DFT results

formula	case	functional	remark	result
layer of adsorbed PF3 on silicon-terminated CoSi2 (111)	1.12 nm² cell	r2SCAN+rVV10//rev-vdW-DF2	not checked against measurements; at best metastable in rev-vdW-DF2	mean adsorption energy per adsorbate at 5.4 per nm² (negative values mean binding) -1.03 eV
layer of adsorbed NO on silicon-terminated Mo5Si3 (110)	1.01 nm² cell	r2SCAN+rVV10//rev-vdW-DF2	not checked against measurements; the surface itself rearranges	mean adsorption energy per adsorbate at 9.9 per nm² (negative values mean binding) -1.96 eV; mean adsorption energy per adsorbate at 10.9 per nm² (negative values mean binding) -1.90 eV
an adlayer of CH3 on Al-terminated Al3Ti(110)	1.4 nm² cell	optB88-vdW//rev-vdW-DF2	not checked against measurements; the surface itself rearranges; at best metastable in rev-vdW-DF2; may be far too high, as forms that rebuild the surface were set aside	mean adsorption energy per adsorbate at 11.4 per nm² (negative values mean binding) -1.60 eV; mean adsorption energy per adsorbate at 12.9 per nm² (negative values mean binding) -1.47 eV; mean adsorption energy per adsorbate at 13.6 per nm² (negative values mean binding) -1.42 eV
CO-covered Al/Ni-terminated NiAl(110)	0.94 nm² cell	rev-vdW-DF2	not checked against measurements	mean adsorption energy per adsorbate at 1.1 per nm² (negative values mean binding) -1.29 eV; mean adsorption energy per adsorbate at 4.3 per nm² (negative values mean binding) -1.29 eV; mean adsorption energy per adsorbate at 6.4 per nm² (negative values mean binding) -1.27 eV; mean adsorption energy per adsorbate at 8.5 per nm² (negative values mean binding) -1.23 eV; mean adsorption energy per adsorbate at 9.6 per nm² (negative values mean binding) -1.14 eV; mean adsorption energy per adsorbate at 10.7 per nm² (negative values mean binding) -1.06 eV
an adlayer of CO on Al/Co-terminated CoAl(110)	0.91 nm² cell	RPBE//rev-vdW-DF2	not checked against measurements; the program warned about an electronic state	mean adsorption energy per adsorbate at 4.4 per nm² (negative values mean binding) -1.89 eV
Ru(10-15) with an adsorbed PhEt layer	1.35 nm² cell, PhEt: ethylbenzene	rev-vdW-DF2	not checked against measurements; a forced packing, past saturation	mean adsorption energy per adsorbate at 4.4 per nm² (negative values mean binding) -0.34 eV
AlF on Mo(110)	1.12 nm² cell	optB88-vdW//rev-vdW-DF2	not checked against measurements	mean adsorption energy per adsorbate at 0.9 per nm² (negative values mean binding) -2.48 eV; mean adsorption energy per adsorbate at 7.1 per nm² (negative values mean binding) -2.86 eV; mean adsorption energy per adsorbate at 10.7 per nm² (negative values mean binding) -2.88 eV; mean adsorption energy per adsorbate at 14.3 per nm² (negative values mean binding) -2.63 eV
layer of adsorbed NO on aluminum-terminated RuAl (100)	1.07 nm² cell	optB88-vdW//rev-vdW-DF2	not checked against measurements; the surface itself rearranges; at best metastable in rev-vdW-DF2	mean adsorption energy per adsorbate at 9.3 per nm² (negative values mean binding) -3.04 eV; mean adsorption energy per adsorbate at 10.2 per nm² (negative values mean binding) -2.85 eV; mean adsorption energy per adsorbate at 11.2 per nm² (negative values mean binding) -2.66 eV
an adlayer of AlCl on W(110)	1.14 nm² cell	RPBE//rev-vdW-DF2	not checked against measurements	mean adsorption energy per adsorbate at 0.9 per nm² (negative values mean binding) -2.52 eV; mean adsorption energy per adsorbate at 7.0 per nm² (negative values mean binding) -2.55 eV; mean adsorption energy per adsorbate at 8.8 per nm² (negative values mean binding) -2.48 eV; mean adsorption energy per adsorbate at 10.5 per nm² (negative values mean binding) -2.34 eV; mean adsorption energy per adsorbate at 12.3 per nm² (negative values mean binding) -1.86 eV
an adlayer of NH3 on Al/Rh-terminated RhAl(110)	1.01 nm² cell	r2SCAN+rVV10//rev-vdW-DF2	not checked against measurements	mean adsorption energy per adsorbate at 1.0 per nm² (negative values mean binding) -0.92 eV; mean adsorption energy per adsorbate at 2.0 per nm² (negative values mean binding) -0.98 eV; mean adsorption energy per adsorbate at 3.0 per nm² (negative values mean binding) -0.82 eV; mean adsorption energy per adsorbate at 4.0 per nm² (negative values mean binding) -0.74 eV; mean adsorption energy per adsorbate at 4.9 per nm² (negative values mean binding) -0.69 eV
CO on Rh(111)	1.01 nm² cell	RPBE//rev-vdW-DF2	-	mean adsorption energy per adsorbate at 12.9 per nm² (negative values mean binding) -1.11 eV; mean adsorption energy per adsorbate at 15.9 per nm² (negative values mean binding) -0.66 eV
layer of adsorbed N(CH3)3 on aluminum-terminated Ni2Al3 (10-11)	1.21 nm² cell	RPBE//rev-vdW-DF2	not checked against measurements	mean adsorption energy per adsorbate at 0.8 per nm² (negative values mean binding) -0.29 eV; mean adsorption energy per adsorbate at 1.7 per nm² (negative values mean binding) -0.20 eV; mean adsorption energy per adsorbate at 2.5 per nm² (negative values mean binding) -0.06 eV
an adlayer of NO on N-terminated ε-TaN(10-11)	1.12 nm² cell	rev-vdW-DF2	not checked against measurements	mean adsorption energy per adsorbate at 0.9 per nm² (negative values mean binding) -4.41 eV; mean adsorption energy per adsorbate at 1.8 per nm² (negative values mean binding) -4.42 eV; mean adsorption energy per adsorbate at 2.7 per nm² (negative values mean binding) -4.32 eV; mean adsorption energy per adsorbate at 3.6 per nm² (negative values mean binding) -4.20 eV; mean adsorption energy per adsorbate at 4.5 per nm² (negative values mean binding) -3.75 eV
overlayer of NH3 on the Si-terminated hexagonal MoSi2(10-11) surface	1.07 nm² cell	optB88-vdW//rev-vdW-DF2	not checked against measurements	mean adsorption energy per adsorbate at 0.9 per nm² (negative values mean binding) -0.91 eV
NH3-covered Ni-terminated δ-Ni2Si(100), indexed with b < a < c	1.05 nm² cell	rev-vdW-DF2	not checked against measurements	mean adsorption energy per adsorbate at 6.7 per nm² (negative values mean binding) -0.66 eV
PF3/IrSi(011), Si-terminated (axes b < a < c)	1.57 nm² cell	r2SCAN+rVV10//rev-vdW-DF2	not checked against measurements	mean adsorption energy per adsorbate at 4.4 per nm² (negative values mean binding) -1.54 eV; mean adsorption energy per adsorbate at 5.1 per nm² (negative values mean binding) -1.52 eV
adlayer of tmeda on Co/Si-terminated CoSi(100)	1.56 nm² cell, tmeda: tetramethylethylenediamine	RPBE//rev-vdW-DF2	not checked against measurements; lies above a mixture of thinner and denser layers in rev-vdW-DF2	mean adsorption energy per adsorbate at 1.9 per nm² (negative values mean binding) 0.19 eV
an adlayer of NH3 on Si/Ti-terminated Ti5Si3(0001)	1.44 nm² cell	RPBE//rev-vdW-DF2	not checked against measurements; its magnetic state may differ from rev-vdW-DF2's; the program warned about an electronic state	mean adsorption energy per adsorbate at 2.8 per nm² (negative values mean binding) -0.67 eV; mean adsorption energy per adsorbate at 4.2 per nm² (negative values mean binding) -0.58 eV; mean adsorption energy per adsorbate at 5.6 per nm² (negative values mean binding) -0.47 eV
CH3 on Ir(211)	1.09 nm² cell	optB88-vdW//rev-vdW-DF2	-	mean adsorption energy per adsorbate at 10.1 per nm² (negative values mean binding) -2.04 eV; mean adsorption energy per adsorbate at 11.0 per nm² (negative values mean binding) -1.90 eV
an adlayer of N(CH3)3 on Al-terminated Al3Ta(110)	1.4 nm² cell	r2SCAN+rVV10//rev-vdW-DF2	not checked against measurements	mean adsorption energy per adsorbate at 0.7 per nm² (negative values mean binding) -1.17 eV; mean adsorption energy per adsorbate at 1.4 per nm² (negative values mean binding) -1.11 eV; mean adsorption energy per adsorbate at 2.2 per nm² (negative values mean binding) -1.04 eV; mean adsorption energy per adsorbate at 2.9 per nm² (negative values mean binding) -0.87 eV
an adlayer of AlCl on Ni(111)	0.85 nm² cell	r2SCAN+rVV10//rev-vdW-DF2	not checked against measurements	mean adsorption energy per adsorbate at 9.4 per nm² (negative values mean binding) -3.46 eV; mean adsorption energy per adsorbate at 10.6 per nm² (negative values mean binding) -3.25 eV
atomic Zn adlayer on Cu(111)	0.9 nm² cell	optB88-vdW//rev-vdW-DF2	not checked against measurements	mean adsorption energy per adsorbate at 1.1 per nm² (negative values mean binding) -1.08 eV; mean adsorption energy per adsorbate at 17.7 per nm² (negative values mean binding) -1.37 eV
CH3-covered Hf/N-terminated HfN(100)	1.03 nm² cell	optB88-vdW//rev-vdW-DF2	not checked against measurements; the surface itself rearranges; a forced packing, past saturation; the program warned about an electronic state	mean adsorption energy per adsorbate at 12.7 per nm² (negative values mean binding) -1.38 eV
adlayer of NO on Al-terminated γ-TiAl(110)	1.37 nm² cell	rev-vdW-DF2	not checked against measurements; at best metastable in rev-vdW-DF2; the program warned about an electronic state	mean adsorption energy per adsorbate at 11.7 per nm² (negative values mean binding) -2.65 eV
an adlayer of NO on Si-terminated NiSi2(111)	1.15 nm² cell	RPBE//rev-vdW-DF2	not checked against measurements; the surface itself rearranges; at best metastable in rev-vdW-DF2	mean adsorption energy per adsorbate at 7.8 per nm² (negative values mean binding) -1.24 eV; mean adsorption energy per adsorbate at 8.7 per nm² (negative values mean binding) -1.21 eV
adlayer of cod on Si-terminated PtSi(011) (axes b < a < c)	1.58 nm² cell, cod: 1,5-cyclooctadiene	RPBE//rev-vdW-DF2	not checked against measurements; lies above a mixture of thinner and denser layers in rev-vdW-DF2	mean adsorption energy per adsorbate at 1.3 per nm² (negative values mean binding) -0.91 eV
an adlayer of C6H6 on Mo/N-terminated β-Mo2N(001)	1.08 nm² cell	optB88-vdW//rev-vdW-DF2	not checked against measurements; at best metastable in rev-vdW-DF2	mean adsorption energy per adsorbate at 2.8 per nm² (negative values mean binding) -1.65 eV
CO on Pt(111)	1.29 nm² cell	rev-vdW-DF2	-	mean adsorption energy per adsorbate at 13.2 per nm² (negative values mean binding) -1.26 eV; mean adsorption energy per adsorbate at 14.8 per nm² (negative values mean binding) -1.12 eV
NH3 on Co(0001)	0.85 nm² cell	RPBE//rev-vdW-DF2	not checked against measurements	mean adsorption energy per adsorbate at 1.2 per nm² (negative values mean binding) -0.40 eV; mean adsorption energy per adsorbate at 2.4 per nm² (negative values mean binding) -0.30 eV; mean adsorption energy per adsorbate at 3.5 per nm² (negative values mean binding) -0.20 eV; mean adsorption energy per adsorbate at 4.7 per nm² (negative values mean binding) -0.13 eV; mean adsorption energy per adsorbate at 5.9 per nm² (negative values mean binding) 0.02 eV
C6H6 adlayer on the Si-terminated C49-TiSi2(021) surface (a < c < b)	1.9 nm² cell	RPBE//rev-vdW-DF2	not checked against measurements; at best metastable in rev-vdW-DF2	mean adsorption energy per adsorbate at 2.6 per nm² (negative values mean binding) 0.41 eV
layer of NH3 adsorbed on the silicon-terminated (210) face of HfSi (indexed with b < c < a)	1.07 nm² cell	r2SCAN+rVV10//rev-vdW-DF2	not checked against measurements	mean adsorption energy per adsorbate at 0.9 per nm² (negative values mean binding) -1.43 eV; mean adsorption energy per adsorbate at 1.9 per nm² (negative values mean binding) -1.36 eV; mean adsorption energy per adsorbate at 2.8 per nm² (negative values mean binding) -1.29 eV; mean adsorption energy per adsorbate at 3.7 per nm² (negative values mean binding) -1.23 eV; mean adsorption energy per adsorbate at 4.7 per nm² (negative values mean binding) -1.06 eV; mean adsorption energy per adsorbate at 5.6 per nm² (negative values mean binding) -0.94 eV
adlayer of tmeda on Ni/Si-terminated NiSi(111)	1.16 nm² cell, tmeda: tetramethylethylenediamine	optB88-vdW//rev-vdW-DF2	not checked against measurements	mean adsorption energy per adsorbate at 0.9 per nm² (negative values mean binding) -1.78 eV; mean adsorption energy per adsorbate at 1.7 per nm² (negative values mean binding) -1.53 eV; mean adsorption energy per adsorbate at 2.6 per nm² (negative values mean binding) -1.45 eV